First-principles data

With TASK, we obtain for Ca2C3 [Pnnm] (remark: doubtful) a conduction-band effective mass of 0.75 m_0.
Calculations on Pb4HgSe2Te3 [No. 160] with DFT (r2SCAN) (remark: doubtful) yield a conduction-band effective mass of 0.24 m_0.
With DFT-PBEsol, we obtain for Fr2CuAgO4 [Amm2] (remark: doubtful: two programs disagree under PBEsol) a conduction-band effective mass of 2.12 m_0.
With WC, we obtain for Ba2SeH2 [No. 139] a conduction-band effective mass of 0.44 m_0.
Calculations on CsKPdCl4 [No. 47] with LAK (remark: doubtful) yield a conduction-band effective mass of 1.25 m_0.
Calculations on MgSnGe2O4 [No. 107] with r²SCAN+rVV10 yield a conduction-band effective mass of 0.42 m_0.
With optB88-vdW, we obtain for InSb3SSe5 [No. 8] a conduction-band effective mass of 0.27 m_0.
Calculations on Na2Hf2O5 [No. 12] with BEEF-vdW yield a conduction-band effective mass of 0.54 m_0.
With DFT-PBEsol, we obtain for SrZnCdF6 [No. 149] a conduction-band effective mass of 0.55 m_0.
Calculations on Cs2SnZn2Te4 [No. 12] with r²SCAN+SOC (remark: doubtful) yield a conduction-band effective mass of 0.35 m_0.
With sX-LDA, we obtain for Bi4As2S3 [No. 164] a conduction-band effective mass of 0.12 m_0.
Calculations on wolframite-type MgMoO4 [P2/c] with TM yield a conduction-band effective mass of 1.66 m_0.
Calculations on ScPb2TaO6 [No. 38] with DFT (r2SCAN) (remark: doubtful) yield a conduction-band effective mass of 0.83 m_0.
With DFT (r2SCAN), we obtain for AlNbO4 [No. 216] a conduction-band effective mass of 2.38 m_0.
Calculations on Ca2MgTeS2 [No. 15] with EV93 (remark: doubtful) yield a conduction-band effective mass of 0.48 m_0.
Calculations on Be2HgZnS4 [No. 156] with MGGAC yield a conduction-band effective mass of 0.38 m_0.